First-principles data

CaAg$_{8}$Cd$_{3}$Si$_{4}$Te$_{8}$Se$_{8}$ (C2, #5) was studied in r2SCAN+rVV10, where its ΔE$_{f}$ equals -0.4 eV atom⁻¹.